DFT results

Ta₂AlC (tantalum aluminum carbide) (space group P6₃/mmc), migration of the Ti interstitial | r2SCAN meta-GGA | magnetic moment of Ti (at the transition state) 0.68 μB | relaxation volume (at the transition state) 16.6 Å³ | shortest Ti-Al distance (at the transition state) 2.50 Å | shortest Ti-Ta distance (at the transition state) 2.65 Å